Simulation summary

An Y-for-Ti substitution (YTi) in baddeleyite-type titanium dioxide in #14 (doped with 25% yttrium) was studied in PBEsol, where its net magnetic moment of the simulation cell (spin only) equals 1 μ_B and its maximum local spin moment equals 0.493 μ_B.
Within r2SCAN+rVV10, a (0 0 1)-oriented surface of MgNi4As2 in #136 (5.5 Å thick layer) is found to have an E_surf of 1.78 J m-2.
Nb2FeGa3 in #194 was studied in PBEsol, where its net magnetization equals 0.17 μB/atom.
A (0 1 0)-oriented surface of PdNiAu2Sn6 in #14 (12.8 Å thick layer) was studied in HSE06, where its theoretical energy gap equals 0.00 eV.
A P-for-N substitution (PN) (next to 2 Al, 1 Ga and 3 Sc) in Sc2Ga3AlN6 in #12 (1 out of 18) was studied in HSE06, where its theoretical largest spacing between adjacent energy levels near the Fermi level equals 2.493 eV and its theoretical E_gap (HOMO-LUMO) equals 2.493 eV.
Within PBEsol+D3(BJ), a (11-20)-oriented surface of In3GaPAs3 in #156 (4.2 Å thick layer) is found to have an ionization potential (IP) of 5.36 eV.
In experiments on Sn3N4 (Fd-3m), the band gap is 1.55 eV (γ, spinel). Within DD-RSH-CAM, spinel tin nitride in #227 is found to have a theoretical energy gap of 1.87 eV.
Within rMS-RPBEl, Pd4SeS7 in P3m1 (remark: doubtful: it includes the strain energy of another functional's geometry) is found to have a heat of formation of -0.07 eV atom⁻¹.
Within PBEsol, Ta5WMo6 in #71 is found to have a heat of formation of -0.18 eV atom⁻¹.
Ta2RuCo2Ni3 in #38 was studied in N12 (remark: doubtful), where its energy relative to the composition-weighted average of Ta2RuCo5 and Ta2RuNi5 in their Cmmm forms equals -2.974 meV/atom.
A (1 1 0)-oriented surface of Y3Rh2Sn in #123 (9.5 Å thick layer) was studied in mBEEF (remark: doubtful: it includes the strain energy of another functional's geometry), where its E_surf equals 1.07 J m-2.
Within PBEsol, MgHgPb2P4 in #82 is found to have a heat of formation of 0.06 eV atom⁻¹.
A (11-20)-oriented surface of BaPtZn in #187 (17.5 Å thick layer) was studied in PBEsol, where its work function equals 2.91 eV.
Within HSE06, a (0 0 1)-oriented surface of Tl2RuCl2Br4 in #12 (17.5 Å thick layer) (remark: doubtful: this k-mesh is coarse for a metal) is found to have a conduction band minimum below the vacuum level of 5.37 eV.
Ti5RhCo4 in #123 was studied in PBEsol, where its bulk modulus K equals 185 GPa.
Within r2SCAN, ordered Cd0.25Hg0.75S in #121 is found to have a cell parameter a of 5.926 angstrom and a c-axis length of 11.84 angstrom.
Within MACE-MPA-0 (machine-learned potential), ordered Ta0.8Nb0.2Mo in #123 is found to have a bulk modulus K of 268 GPa.
The (0001) surface of BaMo3Se3 in P63/m (11.2 Å film) was studied in PBEsol, where its near-Fermi-level density of states (DOS, window half-width ≈ 0.2 eV) equals 0.628 states/eV per atom.
Experiment gives AgF2 (distorted rutile type) a formation enthalpy of -365 kJ/mol, or -1.26 eV/atom. Within MS0, silver(II) fluoride (AgF2) in #140 (remark: doubtful: it includes the strain energy of another functional's geometry) is found to have a heat of formation of -1.15 eV atom⁻¹.
A Te-for-Cl substitution (TeCl) in cesium silver indium chloride (Cs2AgInCl6) in #139 (1 out of 18) was studied in PBEsol+D3(BJ), where its net magnetic moment of the simulation cell (spin only) equals 1 μ_B and its maximum local spin moment equals 0.342 μ_B.
Within r2SCAN+D3(BJ), W3Se2S3Te in Cm (remark: doubtful) is found to have a conduction-band effective mass of 0.52 m₀.
A neutral Ga vacancy in BaMgZn2Ga2 in P-3m1 (24-atom cell) was studied in r2SCAN, where its mean radial displacement of the defect's first coordination shell (positive outward) equals 0.060 angstrom and its max. displacement of host atoms equals 0.082 angstrom.
Within LDA, a (11-20)-oriented surface of ilmenite zinc metastannate (5.3 Å thick layer) (remark: doubtful: it includes the strain energy of another functional's geometry) is found to have an E_surf of 1.36 J m-2.
A Mn-for-Zr substitution (MnZr) (site 1 of 2) in Zr3NbC4 in #65 (1 out of 12) was studied in HSE06 (remark: doubtful: it includes the strain energy of another functional's geometry), where its energy of substitution equals 4.40 eV.